With HSE06, we obtain for a zirconium substitutional on aluminum adjacent to a calcium substitutional on aluminum in α-Al2O3 (R-3c) (charge +2, spin 1, about C1 symmetry, nucleus: Ca with 6 O at 2.06 to 2.37 Å, part of the defect, 4.08 Å from the atom with the most spin) a ⁴³Ca nuclear quadrupole coupling constant of 4.61 MHz, an electric field gradient asymmetry parameter of 0.83, a Voronoi atomic spin population ρ of 0.030 electrons, a PAW-sphere s spin population of the atom of 0.008 electrons, a p-projected spin magnetization within the atom's PAW sphere of 0.010 electrons and a d contribution to the site's PAW-sphere spin magnetisation of 0.018 electrons. With r2SCAN on HSE06 geometries, we obtain for a calcium substitutional on yttrium adjacent to a calcium substitutional on yttrium in cubic Y2O3 (charge -1, spin 1/2, on the Y site with 6 O at a mean 2.28 Å and the Y site with 6 O at a mean 2.28 Å, about C1 symmetry, nucleus: Ca with 6 O at 2.30 to 2.49 Å, part of the defect, 2.49 Å from the atom with the most spin) (remark: this charge is never the stable one) a ⁴³Ca nuclear quadrupole coupling constant of -3.94 MHz and a Voronoi atomic spin population ρ of -0.004 electrons.